When an O atom (bonded to 1 Ga and 3 Zn; 3.10 Å from the defect) at interstitial H (charge -1; as a hydroxyl; nearest metals Zn at 2.3 Å, Zn at 2.4 Å, Ga at 3.0 Å, In at 3.0 Å and Zn at 3.0 Å) in InGaZnO<sub>4</sub> in a low-density amorphous state at 5.53 g/cm³ is calculated with r²SCAN (remark: such values missed their lab check; a learned potential made the glass; metals trap two of the electrons, and in HSE06 such forms are almost never as stable as charge +1; includes a lasting rearrangement of the glass), the C_Q (e²qQ/h) of ¹⁷O is 3.06 MHz and the electric-field-gradient (EFG) asymmetry η is 0.39.